Compound  Space group  System  Method  Remark  Total spin moment ms of the cell [Bohr magnetons]  Highest spin moment of any atom [Bohr magnetons]
Zn4P6N12Se  I-43m  neutral Se-on-P antisite, supercell size: 46 atoms  GGA-PBEsol  -  1  0.138
SrGeN2  P2_1/c  neutral missing Sr atom, supercell size: 32 atoms  GGA-PBEsol  -  2  0.411
LiTl4F5  I4/m  S at the F position (2-fold site), 1 of 15 replaced  AM05  -  1  0.377
cubic perovskite KVF3  -  neutral missing F atom, supercell size: 40 atoms  TM  not the ground state; doubtful: the moment doesn't fit the electron count, so bands are partly filled on this k-mesh  24.87  2.751